Simulation summary

At the DFT-r2SCAN level, a neutral arsenic monovacancy (VAs) (site 3 of 3) in ordered GaAs0.6Sb0.4 (No. 8) (30-atom supercell) shows a mean outward displacement of first-shell atoms from the defect site of -0.632 Å and a largest displacement magnitude among host-lattice atoms of 2.418 Å.